{"compound": "PbCd3S4", "space_group": "Cm", "system": "(100) biaxial strain, ε = +3%", "method": "HSE", "cell volume per atom [Å³ per atom]": 27.8}
{"compound": "ordered AlZr0.5Ti0.5", "space_group": "P4mm", "method": "HSE", "remark": "without LO-TO splitting", "highest optical phonon frequency at Γ [cm^-1]": 318}
{"compound": "In4Bi3SbS12", "space_group": "Pm", "method": "PBEsol+D3", "remark": "doubtful: it includes the strain energy of another functional's geometry", "energy of mixing ΔE_mix (reference states: InSbS3 and InBiS3, both in space group Pnma) [meV/atom]": 0.955}
{"compound": "Bi3Sb2Se", "space_group": "P-3m1", "method": "DFT-LDA", "remark": "without LO-TO splitting", "highest optical phonon frequency at Γ [cm^-1]": 134}
{"compound": "NaAg2PoF", "space_group": "P4/mmm", "method": "WC", "computed band gap [eV]": 0.00}
{"compound": "gallium niobate", "space_group": "P21212", "method": "DFT-LDA", "computed smallest direct gap [eV]": 2.110}
{"compound": "barium yttrium tantalate", "space_group": "I4/m", "method": "r²SCAN", "lowest Γ-point phonon frequency excluding acoustic modes (imaginary reported as negative) [cm^-1]": 25.02}
{"compound": "ordered InOI0.75Br0.25", "space_group": "Cm", "method": "DFT-LDA", "cell volume per atom [Å³ per atom]": 22.4}